## SrRh6As4 (P-6m2)
DFT-r2SCAN results
L*: 77
a*: -3
colour coordinate b*: 0.00
C* value in CIELAB color space: 3

## Ni5GeB2 (I4/mcm)
DFT-r2SCAN results
L*: 79
a*: 0.00
colour coordinate b*: 12
C* value in CIELAB color space: 12

## Ba3Pd2Bi7 (Cmmm)
r2SCAN+rVV10 results
L*: 79
a*: 1
colour coordinate b*: 3
C* value in CIELAB color space: 3

## PtIn3Ga3Ge2 (P-62m)
DFT-r2SCAN results
L*: 90
a*: -1
colour coordinate b*: 0.00
C* value in CIELAB color space: 1